First-principles data

- W2SSe3 [No. 12], two-dimensional (2D) nanosheet, 1 layer: HSE06@PBE (remark: doubtful) IP 5.2 eV
- HgCdSTe [No. 160], (11-20) facet, 4.4 Å film: DFT (LDA) IP 5.7 eV
- Al2SeS [No. 186], two-dimensional (2D) nanosheet, 2 layers: optB88-vdW (remark: doubtful) IP 6.2 eV
- theta-Al2O3 [No. 12], (100) facet, 17.2 Å film: PBE+D3(BJ) IP 7.0 eV
- CdSnO3 (cadmium tin oxide) [No. 62], (001) facet, 11.1 Å film: r2SCAN+D3(BJ) IP 6.9 eV
- Ge2Si [No. 12], (100) facet, 17.8 Å film, hydrogen-capped: DFT-PBE IP 4.3 eV
- Pb3CdTe4 (lead cadmium telluride) [No. 12], (100) facet, 7.3 Å film: DFT-PBE IP 4.2 eV
- MnSbS2Br [No. 12], (010) facet, 3.8 Å film: DFT-PBEsol IP 5.4 eV
- MgCoO2 [Pmn21], (100) surface, 9.8 Å film: PBE+U (remark: not the ground state) IP 4.5 eV
- brannerite V2CdO6, (010) facet, 5.3 Å film: DFT-PBEsol IP 7.0 eV
- Bi2O2Se [No. 139], (101) facet, 3.7 Å film: PBE+D3(BJ) IP 5.0 eV; vs measured: Bi2O2Se (I4/mmm): ionisation energy 5.1 eV (n-type, valence band level)
- Sc2AlN3 (scandium aluminum nitride) [No. 12], (001) facet, 5.9 Å film: DFT-PBE IP 3.4 eV
- GeBi2Te4 [No. 166], two-dimensional (2D) nanosheet, 2 layers: r2SCAN+rVV10 IP 5.0 eV
- InGaSe2 (indium gallium selenide) [No. 160], two-dimensional (2D) nanosheet, 2 layers: DFT-HSE06 (remark: doubtful) IP 6.1 eV
- TaNO [C2/m], (100) surface, 12.4 Å film: HSE06@PBE IP 7.7 eV
- wurtzite AlSb, (10-10) facet, 11.3 Å film: AM05 IP 4.7 eV; vs measured: AlSb (phase not stated): ionisation energy 5.22 eV (photothreshold)